DFT results

When a near-interface V_O–F defect in an a-Al2O3/ML WSe2 stack (a-Al2O3 side of interface 1, d = 1.7 Å) is calculated with HSE06+D3(BJ) (remark: one site in one model; not checked against measurements), the binding energy (positive if bound) relative to interstitial F 4.1 Å into the amorphous Al2O3 (Fermi level at mid-gap of monolayer WSe2) is 2.47 eV.